crystal  symmetry  method  bulk elastic modulus [GPa]
BaIn2  Imma  r²SCAN  35